First-principles data

Sc2BiAlO6 [R3]
functional: revPBE
remark: doubtful: it includes the strain energy of another functional's geometry
formation energy: -2.52 eV/atom

PbSnCl₄ [R-3m]
functional: r2SCAN+rVV10
formation energy: -1.25 eV/atom

SnGeSiO6 [P2]
functional: SevenNet-l3i5 (machine-learned potential)
formation energy: -1.86 eV/atom

Pb₃SnSeTe₃ [P4/mmm]
functional: DFT-PBE
formation energy: -0.41 eV/atom